Simulation summary

Ru(acac)2(CO)2(ads) → Ru(acac)2(CO)(ads) + CO(ads) on O-precovered Ru(0001) (7.5 O/nm²) (1.59 nm² cell, acac: acetylacetonate) was studied in r²SCAN+rVV10//rev-vdW-DF2 (remark: the same calculation in rev-vdW-DF2 missed its lab check on clean surfaces' barriers), where its forward barrier Ea,fwd, referenced to the adsorbed reactant equals 0.43 eV and its ΔEa,app (covered − clean), with gas-phase reference states equals 1.21 eV.